With HSE06, we obtain for orthorhombic Ag1 B2 Ti2 (Cmmm) (remark: without LO-TO splitting) a top zone-centre optical mode of 894 1/cm.